Simulation summary

| Compound | Space group | Case | Method | Lowest optical phonon at the zone centre (negative if imaginary) [cm⁻¹] |
|---|---|---|---|---|
| barium indium germanide (Ba2In3Ge) | R-3m | - | HSE | 32.80 |
| TaTiFe4 | F-43m | on the lattice of HfTiFe4 | GGA-PBEsol | 129.2 |
| Hf3ZrMo2N6 | P-6m2 | - | GGA-PBEsol | 40.93 |
| ScHgZnAl | F-43m | - | DFT-LDA | 110.1 |